Simulation summary

1. TiCaLi2O4 (Pmn21, #31): r2SCAN meta-GGA net magnetization 0.00 μ_B/atom
2. CsKSi2 (P23): r2SCAN meta-GGA net magnetization 0.00 μ_B/atom
3. Li6MgTe4 (P42/nmc): r2SCAN+rVV10 net magnetization 0.00 μ_B/atom
4. CsLa2PS2 (P-3m1): r2SCAN+rVV10 net magnetization 0.00 μ_B/atom
5. calcite CaCO3 (R-3c): HSE06 hybrid DFT net magnetization 0.00 μ_B/atom
6. silver gallium ditelluride (AgGaTe2) (Pna21, #33): r2SCAN+rVV10 net magnetization 0.00 μ_B/atom
7. ScBi3S6 (Ia-3, #206): r2SCAN+rVV10 net magnetization 0.00 μ_B/atom
8. In3Se4S (R-3m): r2SCAN+rVV10 (remark: the magnetic order is undecided) net magnetization 0.00 μ_B/atom
9. NbKTe2 (P63/mmc, #194): r2SCAN meta-GGA net magnetization 0.00 μ_B/atom
10. Co3Si (Cmcm): r2SCAN meta-GGA (remark: the magnetic order is undecided) net magnetization 0.86 μ_B/atom
11. tetragonal BIT: HSE06 hybrid DFT net magnetization 0.00 μ_B/atom
12. SnHgCs2S4 (C2/c, #15): r2SCAN+rVV10 net magnetization 0.00 μ_B/atom
13. Cu4LaCa (C2/m, #12): r2SCAN meta-GGA net magnetization 0.00 μ_B/atom
14. Zr26Ca2Na8N39 (P1, #1): r2SCAN meta-GGA net magnetization 0.00 μ_B/atom
15. dimanganese phosphide (Mn2P) (Pnma, #62): r2SCAN meta-GGA (remark: the magnetic order is undecided) net magnetization 1.70 μ_B/atom
16. AlSc3Mn2O8 (P4332, #212): r2SCANh net magnetization 0.00 μ_B/atom